DFT results

## MgScTiS$_{4}$ (Imma, no. 74)
r²SCAN results
lattice constant a: 7.376 Å
lattice constant b: 7.490 Å
lattice constant c: 10.53 Å

## Al$_{7}$P$_{6}$As (Imm2, no. 44), Sn-for-Al substitution (site 1 of 4), substitution level 1/14
r²SCAN results
lattice constant a: 3.946 Å
lattice constant b: 27.36 Å
lattice constant c: 5.504 Å
mean distance from the doped site to its 4 nearest neighbours: 2.583 Å
change in volume per atom: 1.678 %

## Pb (I4$_{1}$/amd, no. 141)
r²SCAN results
lattice constant a: 6.238 Å
lattice constant c: 3.307 Å
density: 10.69 g/cm³
mean distance to the nearest neighbour: 3.227 Å
mean distance from Pb to its 6 nearest neighbours: 3.254 Å
measured: Pb (fcc, Fm-3m): density 11.4 g/cm³ (293 K)

## CsCl-type RhIn (Pm$\bar{3}$m, no. 221), Pb-for-Rh substitution, substitution level 1/16
r²SCAN results
lattice constant a: 3.240 Å
mean distance from the doped site to its 8 nearest neighbours: 2.946 Å
change in volume per atom: 3.365 %

## CsRbLa$_{2}$O$_{4}$ (P$\bar{6}$m2, no. 187), Ba-for-La substitution, substitution level 1/8
r²SCAN results
lattice constant a: 3.773 Å
lattice constant c: 13.44 Å
mean distance from the doped site to its 6 nearest neighbours: 2.634 Å
change in volume per atom: 1.315 %

## HfPtAl (P$\bar{6}$2m, no. 189)
r²SCAN results
lattice constant a: 7.028 Å
lattice constant c: 3.666 Å
density: 12.72 g/cm³
mean distance to the nearest neighbour: 2.669 Å
shortest distance between two atoms: 2.563 Å

## FeAu$_{3}$Al$_{2}$ (P4/mmm, no. 123)
PBEsol results
lattice constant a: 3.115 Å
lattice constant c: 9.485 Å
density: 12.64 g/cm³
mean distance to the nearest neighbour: 2.687 Å
mean distance from Au to its 8 nearest neighbours: 2.712 Å

## LaSnO, (100) film, about 10 Å thick (on the ordered crystal's own axes)
PBEsol results
lattice constant a: 4.042 Å
lattice constant b: 8.319 Å
mean distance to the nearest neighbour: 2.516 Å
height between the outermost atoms: 8.127 Å

## GeS, In-for-Ge substitution in a sheet, substitution level 1/16
r²SCAN results
lattice constant a: 3.487 Å
height between the outermost atoms: 1.483 Å
mean distance from the doped site to its 3 nearest neighbours: 2.519 Å
change in area per atom: 1.769 %

## BaPd2S4 (P21/m), Se substituting for S (next to 1 S), 1 in 32
HSE06 results
lattice constant a: 6.720 Å
lattice constant b: 6.834 Å
lattice constant c: 7.279 Å
mean distance from the doped site to its nearest neighbour: 2.234 Å
change in volume per atom: 0.275 %

## TaSn$_{3}$SSe$_{7}$ (Pm, no. 6), Bi-for-Se substitution (site 7 of 7), x_Bi = 14.3%
r²SCAN+D3(BJ) results
lattice constant a: 6.372 Å
lattice constant b: 3.695 Å
lattice constant c: 13.73 Å
mean distance from the doped site to its 3 nearest neighbours: 3.065 Å
change in volume per atom: 5.459 %

## Ge2As2Te5 (P-3m1)
r²SCAN+rVV10 results
lattice constant a: 4.115 Å
lattice constant c: 16.88 Å
measured: a = 4.084, c = 17.01 Å (trigonal)